DFT results

Formula, Symmetry, Case, Functional, Superconducting temperature with 0.1 electrons per atom in r2SCAN [K], Superconducting temperature by anisotropic theory with 0.1 electrons per atom in r2SCAN [K], Electron-phonon coupling λ with 0.1 electrons per atom in r2SCAN, Logarithmic mean energy of the phonons that couple with 0.1 electrons per atom in r2SCAN [meV]
InSbSe, Pnma, "carriers: electrons, per-atom: 0.1", DFT (r2SCAN), 9.8, 10.0, 2.39, 4.1